Simulation summary

Task: estimate the r²SCAN molecular dynamics result for one impact of a neutral 35 eV Ar atom on bare Si0.5Ge0.5(100), with buckled dimers (p(2×2)) (incident along the normal, aimed at a point 0.1 Å from the middle of the widest gap between the top atoms, on a line that passes 0.51 Å from Ge 2.9 Å below the top and 1.52 Å from Ge 4.3 Å below the top, slab at 0 K) (remark: not checked against measurements; one trajectory, not a mean).
Answer: Ar kinetic energy after reflection 8.05 eV, E_out/E_in for reflected Ar 23.0 %, exit angle of the scattered Ar from the surface normal 17 degrees and scattering angle θ of reflected argon (from the direction of incidence) 163 degrees

Task: estimate the r²SCAN molecular dynamics result for one impact of a neutral 50 eV Ar atom on initially bare monoclinic HfO2(-111), after adding 10.7 HF per nm² (incident along the normal, on a line that passes 1.26 Å from H 0.3 Å below the top and 1.79 Å from F 0.2 Å below the top, slab at 0 K) (remark: not checked against measurements; the total energy wasn't well conserved; one trajectory, not a mean).
Answer: Ar kinetic energy after reflection 6.61 eV, E_out/E_in for reflected Ar 13.2 %, kinetic energy of the HF ejected from the front 4.51 eV and rotational and vibrational kinetic energy of the HF ejected from the front (as it comes clear) 2.00 eV

Task: estimate the r²SCAN molecular dynamics result for one impact of a neutral 50 eV Ar atom on (2×1)-O phase on Mo(110), with half a monolayer of O in threefold hollow sites (incident along the normal, aimed at a point 0.1 Å from the middle of the widest gap between the top atoms, on a line that passes 1.57 Å from Mo 0.1 Å below the top and 1.60 Å from Mo 0.1 Å below the top, slab at 0 K) (remark: not checked against measurements; one trajectory, not a mean).
Answer: Ar kinetic energy after reflection 7.25 eV, E_out/E_in for reflected Ar 14.5 %, exit angle of the scattered Ar from the surface normal 7 degrees and scattering angle θ of reflected argon (from the direction of incidence) 173 degrees

Q: What does r²SCAN molecular dynamics give for one impact of a neutral 15 eV Ar atom on freestanding monolayer h-BN (incident along the normal, on a line that passes 0.71 Å from B at the top and 0.73 Å from N at the top, slab at 0 K) (remark: not checked against measurements; one trajectory, not a mean)?
A: The Ar kinetic energy after reflection is 1.21 eV, the E_out/E_in for reflected Ar is 8.0 %, the exit angle of the scattered Ar from the surface normal is 10 degrees and the scattering angle θ of reflected argon (from the direction of incidence) is 170 degrees.

Task: estimate the r²SCAN molecular dynamics result for one impact of a neutral 25 eV Ar atom on 4H-SiC(0001), with one H on each top Si atom (incident along the normal, aimed at a point 0.1 Å from the highest Si atom, on a line that passes 0.10 Å from H 1.5 Å above the top and 0.10 Å from Si at the top, slab at 0 K) (remark: not checked against measurements; one trajectory, not a mean).
Answer: Ar kinetic energy after reflection 3.89 eV, E_out/E_in for reflected Ar 15.6 %, kinetic energy of the H ejected from the front 1.94 eV, exit angle of the H ejected from the front (from the normal) 39 degrees, exit angle of the scattered Ar from the surface normal 7 degrees and scattering angle θ of reflected argon (from the direction of incidence) 173 degrees

Task: estimate the r²SCAN molecular dynamics result for one impact of a neutral 50 eV Ar atom on initially bare Si(100), with buckled dimers (p(2×2)), after adding 10.2 Cl per nm² (incident along the normal, aimed at a point 0.1 Å from the middle of the widest gap between the top atoms, on a line that passes 0.29 Å from Cl 1.1 Å below the top and 0.60 Å from Si 3.0 Å below the top, slab at 0 K) (remark: not checked against measurements; the slab is thin for this impact; one trajectory, not a mean).
Answer: Ar kinetic energy after reflection 0.27 eV, E_out/E_in for reflected Ar 0.5 %, exit angle of the scattered Ar from the surface normal 21 degrees and scattering angle θ of reflected argon (from the direction of incidence) 159 degrees

Q: What does r²SCAN molecular dynamics give for one impact of a neutral 25 eV Ar atom on GaN(0001) at an Cl coverage of 3/4 relative to the outermost Ga atoms (incident along the normal, aimed at a point 0.1 Å from the middle of the widest gap between the top atoms, on a line that passes 0.89 Å from Ga 0.1 Å below the top and 0.96 Å from N 0.7 Å below the top, slab at 0 K) (remark: not checked against measurements; one trajectory, not a mean)?
A: The Ar kinetic energy after reflection is 2.54 eV, the E_out/E_in for reflected Ar is 10.1 %, the exit angle of the scattered Ar from the surface normal is 13 degrees and the scattering angle θ of reflected argon (from the direction of incidence) is 167 degrees.

Q: What does r²SCAN molecular dynamics give for one impact of a neutral 50 eV Ar atom on clean (111)-oriented copper surface (incident at 55° from the normal, on a line that passes 1.03 Å from Cu at the top and 1.82 Å from Cu at the top, slab at 0 K) (remark: one trajectory, not a mean)?
A: The Ar kinetic energy after reflection is 36.21 eV, the E_out/E_in for reflected Ar is 72.4 %, the exit angle of the scattered Ar from the surface normal is 63 degrees and the scattering angle θ of reflected argon (from the direction of incidence) is 64 degrees.